Calculated properties

| Compound | Symmetry | System | Method | Defect formation enthalpy ΔHf [eV] |
|---|---|---|---|---|
| Ca2Zn2SiGe | P-6m2 | neutral Zn vacancy (next to 3 Si), 24-atom cell, from the pure elements | MACE-MPA-0 (machine-learned potential) | 1.49 |